Simulation summary

monoclinic MgGe$_{3}$O$_{4}$ (P2$_{1}$/m, No. 11) by PBEsol → density 4.873 g/cm³, avg. NN distance r$_{NN}$ 1.953 Å, a-axis lattice constant 4.191 Å, cell length b 3.989 Å, unit-cell parameter c 12.62 Å, conventional unit cell angle β 98.46 °
Sb4Se3Te2S (Cm) by PBE+D3(BJ) → density 6.086 g/cm³, avg. NN distance r$_{NN}$ 2.813 Å, a-axis lattice constant 19.36 Å, cell length b 4.085 Å, unit-cell parameter c 7.040 Å, conventional unit cell angle β 97.70 °
rhombohedral LuGaO$_{3}$ (R3c, No. 161) by PBE → density 8.285 g/cm³, avg. NN distance r$_{NN}$ 2.012 Å, a-axis lattice constant 5.402 Å, unit-cell parameter c 13.92 Å, Ga–neighbour distance averaged over the 6 closest atoms 2.048 Å [observed: LuGaO3 (phase not stated): density = 8.8 g/cm³]
InGa2As3 (Cmc21) by PBE → density 5.171 g/cm³, avg. NN distance r$_{NN}$ 2.516 Å, a-axis lattice constant 4.150 Å, cell length b 21.70 Å, unit-cell parameter c 6.831 Å, As–neighbour distance averaged over the 4 closest atoms 2.556 Å
Sn3O4 (P42/mbc) by PBEsol → density 6.003 g/cm³, avg. NN distance r$_{NN}$ 2.092 Å, a-axis lattice constant 8.621 Å, unit-cell parameter c 6.254 Å, Sn–neighbour distance averaged over the 3 closest atoms 2.133 Å
Na10In2Se3S5 (P1) by PBEsol → density 2.954 g/cm³, avg. NN distance r$_{NN}$ 2.646 Å, a-axis lattice constant 6.784 Å, cell length b 7.917 Å, unit-cell parameter c 8.968 Å, S–neighbour distance averaged over the 6 closest atoms 2.778 Å
rhombohedral K2Sn2O3 (R-3m) by PBE → density 3.841 g/cm³, avg. NN distance r$_{NN}$ 2.345 Å, a-axis lattice constant 6.141 Å, unit-cell parameter c 14.44 Å, K–neighbour distance averaged over the 6 closest atoms 3.030 Å [observed: density = 3.98 g/cm³ (rhombohedral), a = 6.001, c = 14.327 Å (rhombohedral, X-ray diffraction)]
In4Ga4Sb7As (Pm) by PBE → density 5.325 g/cm³, avg. NN distance r$_{NN}$ 2.721 Å, a-axis lattice constant 7.805 Å, cell length b 4.511 Å, unit-cell parameter c 14.98 Å, conventional unit cell angle β 100.0 °